MoSn2 (space group I4/mcm, tetragonal), neutral H at an interstitial site (H_i), 24-atom cell by MS-B86bl -> density of states within about 0.4 eV of the Fermi energy 0.438 states/eV per atom